GaPdSc (P-62m, #189)
functional: DFT-r2SCAN
mean atomic volume: 17.1 Å³ per atom

Ga2B2N3As (P3m1), at 4 GPa
functional: r²SCAN+rVV10
mean atomic volume: 11.6 Å³ per atom